DFT results

When a phosphorus-on-titanium substitution (PTi) in TiO glass (atomic ratio Ti:O = 33.3:66.7) is calculated with DFT-HSE06 (remark: this method failed its lab check; a learned potential made the glass; the carrier often lies away from the defect), the standard deviation over sites of the transition level above valence band (+1/0) is 0.10 eV.
When hafnium titanium oxide glass (Hf₀.₈₇Ti₀.₁₃O₂) is calculated with r2SCAN+rVV10 (remark: a learned potential made the glass), the density is 8.827 g/cm³, the Young's modulus is 147.778 GPa, the mean coordination of the cations is 6.315, the mean bond length is 2.090 Å and the formation energy is -3.678 eV/atom.
When Ta–N glass (66 at.% Ta and 34 at.% N) is calculated with DFT-r2SCAN (remark: a learned potential made the glass; some cells are partly ordered), the harmonic heat capacity (100 K) is 0.102 J/(g K), the harmonic heat capacity (150 K) is 0.129 J/(g K), the harmonic heat capacity (200 K) is 0.148 J/(g K), the harmonic heat capacity (250 K) is 0.160 J/(g K), the harmonic heat capacity (300 K) is 0.170 J/(g K) and the harmonic heat capacity (400 K) is 0.181 J/(g K).
When Si₂B₃ glass (mass density 2.282 g cm⁻³) is calculated with r2SCAN+rVV10 (remark: a learned potential made the glass; this method failed its lab check; its conductivities tend to be low), the Allen-Feldman thermal conductivity at 300 K is 0.803 W/(m K) and the thermal diffusivity at 300 K is 0.388 mm²/s.
We ran r2SCAN+rVV10 on Ge–Sb–Te–Se glass (48 at.% Ge, 14 at.% Sb, 11 at.% Te and 27 at.% Se) (remark: a learned potential made the glass) and found that its density is 5.213 g/cm³, its Young's modulus is 34.410 GPa, its mean coordination is 3.177, its mean bond length is 2.572 Å and its formation energy is -0.004 eV/atom.
When amorphous Zr70Cu30 is calculated with DFT-r2SCAN (remark: a learned potential made the glass), the Kubo-Greenwood resistivity at 300 K is 159 μΩ cm.
We ran r2SCAN with HSE06's shift on amorphous Zn74Al26 oxide (remark: a learned potential made the glass) and found that its refractive index at 633 nm is 1.895.
We ran DFT-HSE06 on Si on Al's site in amorphous Al2O3 (mean over sites) (remark: this method missed its lab check; a learned potential made the glass) and found that its vertical level above valence band (charge 0 to +1) is 2.71 eV, its vertical level below conduction band (charge 0 to +1) is 2.73 eV, its vertical level above valence band (charge -1 to 0) is 1.38 eV and its vertical level below conduction band (charge -1 to 0) is 4.08 eV.
When Ge–As–Sb–Te glass (30 at.% Ge, 8 at.% As, 16 at.% Sb and 46 at.% Te) is calculated with DFT-r2SCAN (remark: a learned potential made the glass), the static dielectric constant is 33.097.
When amorphous Al71P29 oxide is calculated with r2SCAN+rVV10 (remark: a learned potential made the glass), the mean Born charge (Al) is 2.81 e, the mean Born charge (O) is -1.68 e and the mean Born charge (P) is 3.51 e.
We ran r2SCAN+rVV10 on Ge–As–Te–Se glass (18 at.% Ge, 39 at.% As, 28 at.% Te and 15 at.% Se) (remark: a learned potential made the glass) and found that its density is 4.980 g/cm³, its Young's modulus is 23.468 GPa, its mean coordination is 2.773, its mean bond length is 2.535 Å and its formation energy is 0.028 eV/atom.
We ran r2SCAN+rVV10 on amorphous Zr33Ti30Hf23Al14 oxide (remark: a learned potential made the glass) and found that its harmonic heat capacity (100 K) is 0.165 J/(g K), its harmonic heat capacity (150 K) is 0.262 J/(g K), its harmonic heat capacity (200 K) is 0.341 J/(g K), its harmonic heat capacity (250 K) is 0.401 J/(g K), its harmonic heat capacity (300 K) is 0.445 J/(g K) and its harmonic heat capacity (400 K) is 0.502 J/(g K).